{"compound": "Nb6Si2CN3", "space_group": "Amm2", "method": "PET-MAD-S 1.6 (machine-learned potential)", "mean atomic volume [Å3/atom]": 13}
{"compound": "Na6SO5", "space_group": "P3", "method": "PBEsol", "Voigt–Reuss–Hill shear modulus [GPa]": 14.30, "VRH-averaged elastic modulus E [GPa]": 38.68, "max. Γ phonon freq. (computed cell) [cm^-1]": 859.9, "excess enthalpy over a mechanical mixture of P-62m NaO and P-62m NaS [meV/atom]": 3.063, "Poisson's ratio (Voigt–Reuss–Hill average)": 0.352, "polycrystalline longitudinal elastic wave velocity vl [km s⁻¹]": 5.022}